Simulation summary

formula, case, theory, remark, result
substitutional C on an O site near the amorphous SiO2/amorphous InGaZnO4 interface, 6.4 Å into the amorphous InGaZnO4 from interface 2, r²SCAN, one site in one model; one charge is only metastable; includes a wider rearrangement of the stack; an unsure charge correction; the same calculation in HSE06 missed its lab check, "ε(+4/+3) − E_VBM, a-InGaZnO4 2.58 eV"
O interstitial near the amorphous Al2O3/amorphous InGaZnO4 interface, "4.4 Å into the amorphous InGaZnO4 from interface 1, bonded to 2 O at charge +2, bonded to 2 Ga + 1 Zn at charge -2", r²SCAN, one site in one model; a metastable level in HSE06; the glass itself may hold the carrier; includes a wider rearrangement of the stack; the defect moves or rebonds away from this site; not converged with the cell's size; the same calculation in HSE06 missed its lab check, "ε(-1/-2) − E_VBM, a-InGaZnO4 0.79 eV"
substitutional C on an O site near the amorphous HfO2/amorphous InGaZnO4 interface, 0.9 Å into the amorphous InGaZnO4 from interface 1, HISS, one site in one model; a metastable level in HSE06; the glass itself may hold the carrier; the same calculation in HSE06 missed its lab check, "ε(-1/-2) − E_VBM, a-InGaZnO4 3.41 eV"